Simulation summary

optB86b-vdW predicts that an antiparallel-stacked HfSe2 bilayer in the AbC AcB configuration (vertical pressure P_z = 2 GPa, site labels in bottom-up order, uppercase anions) (remark: not checked against measurements; sensitive to the choice of valence shells) has an interlayer separation measured between the facing planes of atoms of 2.889 Å.
optB86b-vdW predicts that a bilayer of α-In2Se3 (fourfold side down) on α-In2Se3 (fourfold side up) in AcBbA BcCaB stacking (under a vertical pressure of 4 GPa, sites lettered from the bottom, anions in capitals) (remark: not checked against measurements; a layer's own planes slip at some shifts, so it may keep its form only by symmetry; sensitive to the choice of valence shells) has an interlayer separation measured between the facing planes of atoms of 2.565 Å.